## CuMn2O5 (C2/c)
r2SCAN+U+rVV10 results
formation energy per atom: -1.51 eV per atom

## SnSb2Te3 (P-3m1)
r2SCAN+rVV10 results
Wulff shape elongation: 1
flatness of the equilibrium crystal shape: 1.85
Wulff area ratio A_{hkl}/A_total for the dominant form: 45 %
Wulff-averaged surface energy: 0.29 J m⁻²
formation energy of a 5 nm nanoparticle: -0.064 eV per atom
sphericity of the Wulff shape: 0.858

## LuRbSe2(10-14) surface (R-3m)
r2SCAN meta-GGA results
surface energy: 0.35 J m⁻²

## SnZnCu2TeSe3(2 0 -1) surface (Cm)
r2SCAN meta-GGA results
surface energy: 0.40 J m⁻²